Calculated properties

Formula & Space group & System & Theory & Remark & Result & experimental value \\
\hline
ZrSiO$_4$ & F$\bar{4}$3m & on the lattice of TiSiO4 & GGA-PBEsol & - & mean nearest-neighbour (NN) spacing 1.624 Å; Zr-site bond length averaged over the 4 nearest neighbours 1.855 Å & - \\
CoPd & P-6m2 & on the lattice of CoCu & LAK & - & net magnetization 1.10 μB/atom & unstrained CoPd (Fm-3m): saturation moment per atom = 1.16 μB (extrapolated to 0 K and infinite field, magnetic induction) \\
Pb$_3$Ge$_3$WO$_{12}$ & R3 & +2% biaxial strain in the (0001) plane & PBE0@PBE & - & calculated lowest direct band-gap energy E$_{dir}$ 5.880 eV & - \\
FeGa$_4$ & Im$\bar{3}$m & - & GGA-PBEsol & doubtful & density 6.782 g/cc; mean nearest-neighbour (NN) spacing 2.370 Å; lattice parameter along the a axis 5.473 Å; Fe-site bond length averaged over the 8 nearest neighbours 2.370 Å & - \\